Calculated properties

When H interstitial near the interface of noncrystalline SiO$_{2}$ on noncrystalline InGaZnO$_{4}$ (model 2) (host a-SiO$_{2}$, depth from interface 1: 1.5 Å, bonded neighbors: 1 O at q = +1, 1 O at q = -1) is calculated with HISS (remark: one site in one model; one charge is only metastable; includes a wider rearrangement of the stack; the H stays a proton, with its electrons on the stack's own atoms; its depth differs with its charge; the same calculation in HSE06 missed its lab check), the transition level above valence band of amorphous InGaZnO4 (+1/-1) is 4.07 eV.